## RuNi2Cu [P-6m2], (11-20) surface, 7.7 Å film
HSE results
remark: doubtful: it includes the strain energy of another functional's geometry
surface energy σ: 2.36 J m-2

## ThRuSi3 [I4mm], (100) surface, 8.4 Å film
r²SCAN+SOC results
surface energy σ: 1.52 J m-2

## YSeF [P63/mmc, No. 194], (11-20) facet, film 5.9 angstroms in thickness
PET-MAD-S 1.6 (machine-learned potential) results
surface energy σ: 0.92 J m-2

## tetragonal SrWO4, (101) facet, film 14.8 angstroms in thickness
GGA-PBEsol results
surface energy σ: 0.60 J m-2

## ZrNbNiSi2 [C2/m], (100) surface, 8.7 Å film
GGA-PBEsol results
surface energy σ: 2.75 J m-2

## Cs2NaMnH6 [P-3m1, No. 164], (11-20) facet, film 9.3 angstroms in thickness
MACE-MPA-0 (machine-learned potential) results
surface energy σ: 0.21 J m-2

## RbCrVCl6 [P312, No. 149], (11-20) facet, film 9.3 angstroms in thickness
r²SCAN results
surface energy σ: 0.33 J m-2

## Sc2SeS [R3m, No. 160], (11-20) facet, film 7.3 angstroms in thickness
GGA-PBEsol results
surface energy σ: 1.24 J m-2

## CsPdCl3 [Ibam, No. 72], (010) facet, film 13.6 angstroms in thickness
GGA-PBEsol results
surface energy σ: 0.15 J m-2

## Ga3Bi [P63/mmc, No. 194], (0001) facet, film 4.6 angstroms in thickness
r²SCAN-L results
remark: doubtful: it includes the strain energy of another functional's geometry
surface energy σ: 0.26 J m-2

## Pt5P2 [C2/c, No. 15], (001) facet, film 3.7 angstroms in thickness
r²SCAN+SOC results
remark: doubtful: it includes the strain energy of another functional's geometry
surface energy σ: 1.48 J m-2

## Ti3InN [C2/m, No. 12], (010) facet, film 6.2 angstroms in thickness
r²SCAN results
surface energy σ: 1.73 J m-2

## Pb4SSe3 [C2/m, No. 12], (010) facet, film 10.7 angstroms in thickness
HSE results
surface energy σ: 0.40 J m-2

## ErPd2In [Fm-3m], (110) surface, 9.4 Å film
GGA-PBEsol results
surface energy σ: 1.01 J m-2

## Ti5VRh6 [Immm, No. 71], (001) facet, film 12.1 angstroms in thickness
GGA-PBEsol results
surface energy σ: 2.42 J m-2

## CoNi4 [I4/m], (001) surface, 3.5 Å film
BLYP results
remark: doubtful: it includes the strain energy of another functional's geometry
surface energy σ: 1.59 J m-2

## Si3C2Ge [Pmn21], (100) surface, 6.2 Å film
LDA results
remark: doubtful: it includes the strain energy of another functional's geometry
surface energy σ: 1.94 J m-2

## RuRh2Pd [R-3m], (11-20) surface, 8.0 Å film
GGA-PBEsol results
surface energy σ: 2.73 J m-2

## wurtzite LiBr [P63mc], (10-10) surface, 10.7 Å film
r²SCAN+rVV10 results
remark: doubtful: it includes the strain energy of another functional's geometry
surface energy σ: 0.27 J m-2

## SrPd2InSi [P4/nmm, No. 129], (100) facet, film 8.7 angstroms in thickness
HISS results
remark: doubtful: it includes the strain energy of another functional's geometry
surface energy σ: 0.94 J m-2

## Ga5AlN3Sb3 [Cm, No. 8], (010) facet, film 16.7 angstroms in thickness
GGA-PBEsol results
surface energy σ: 0.34 J m-2

## ZrAu2Al [P63/mmc, No. 194], (10-10) facet, film 7.6 angstroms in thickness
MS-B86bl results
remark: doubtful: it includes the strain energy of another functional's geometry
surface energy σ: 1.76 J m-2

## Mg2NiCu [Fm-3m, No. 225], (110) facet, film 8.7 angstroms in thickness
optPBE-vdW results
surface energy σ: 1.11 J m-2

## Sc6Sb5Te [C2/m, No. 12], (010) facet, film 18.5 angstroms in thickness
vdW-DF3-opt1 results
remark: doubtful: it includes the strain energy of another functional's geometry
surface energy σ: 1.31 J m-2